According to r2SCAN, MgAl2GeN4 in I-42m, No. 121 (remark: signs depend on the cell's orientation) has a bare electronic contribution to r63 of 0.37 pm/V and a bare electronic contribution to r41 of 0.35 pm/V.
At the r2SCAN level, 6H-SiC in P63mc (remark: signs depend on the cell's orientation) shows a bare electronic contribution to r33 of 0.95 pm/V.
At the r2SCAN and r2SCAN+rVV10 level, Al2TeS2 in I41md, No. 109 (remark: signs depend on the cell's orientation) shows a bare electronic contribution to r51 of 0.19 pm/V, a bare electronic contribution to r33 of -0.16 pm/V and a bare electronic contribution to r13 of 0.18 pm/V.
At the r2SCAN level, SrCaAl4O8 in Imm2, No. 44 (remark: signs depend on the cell's orientation) shows a bare electronic contribution to r51 of -0.21 pm/V, a bare electronic contribution to r42 of -0.23 pm/V, a bare electronic contribution to r13 of -0.21 pm/V, a bare electronic contribution to r33 of 0.14 pm/V and a bare electronic contribution to r23 of -0.23 pm/V.
At the r2SCAN level, zinc-blende Ge0.5Si0.5 (remark: signs depend on the cell's orientation) shows a bare electronic contribution to r41 of 0.14 pm/V.